First-principles data

When gaseous WCl is calculated with ωB97M(2)//PBE0-D3(BJ), the energy of the broken-symmetry quartet relative to the sextet is 68.7 kJ/mol.